| compound | space group | method | computed least direct gap slope with log volume [eV] | hydrostatic bulk modulus [GPa] |
|---|---|---|---|---|
| Y(CN2)F | #11 | DFT (r2SCAN) | 1.85 | 74.2 |